HSE gives AgInSTe (Cc) an E_form of -0.47 eV per atom.
rev-vdW-DF2 predicts that BaPdTe (P-6m2) has an E_form of -1.14 eV per atom.